DFT results

When TlTe (space group I4/mcm) is calculated with r²SCAN+rVV10, the highest plasma frequency of any direction is 3.51 eV and the difference between the highest and the lowest plasma frequency is 2.28 eV.

When TiTcRuSb (space group P4mm) is calculated with r²SCAN+rVV10, the volume is 15.6 Å³ per atom.

When Hg$_{2}$Si$_{2}$O$_{5}$ (space group C2) is calculated with HSE06, the calculated band gap is 4.26 eV.

We ran r²SCAN+rVV10 on PbSnS3 (space group Pnma) and found that its hole mass in the heaviest direction is 2.17 mₑ, its holes' distance to the next band at their edge is 0.37 eV, its electrons' least distance to the next band, among the states near their edge is 0.00 eV, its holes' least distance to the next band, among the states near their edge is 0.00 eV, its distance from the electrons' edge to the other spin's is 0.00 eV and its distance from the holes' edge to the other spin's is 0.00 eV.